Computed values

HNEt2 adsorbed on amorphous HfO2 with 6.7 OH per nm² (undissociated, 0.84 molecules/nm²) was studied in r2SCAN+rVV10 (remark: one small patch, and a learned potential made the glass), where its minimum N-Hf distance between adsorbate N and surface Hf equals 2.47 Å, its largest Δr(C–N) upon adsorption equals 0.026 Å and its largest Δr(C–H) upon adsorption equals -0.010 Å.